Computed values

Boltzmann equation in r2SCAN+U, with Si's mass set to 178.5 run on NiSiO3 (R-3), temperature: 300, mass of: Si, mass: 178.5 finished: mean phonon Γ/ω at 300 K (r2SCAN+U BTE, atomic mass of one species altered) = 1.20 %, fraction of κL due to wave-like tunneling at 300 K from the r2SCAN+U Boltzmann transport equation with one element's atomic mass altered = 1.00 %, 4ph share of the total scattering rate of heat-carrying phonons at 300 K (r2SCAN+U phonon BTE, mass substitution on one element) = 3.0 %, mean free path above which phonons carry half of the heat at 300 K (Boltzmann transport equation, r²SCAN+U, altered mass for one element) = 99.9 nm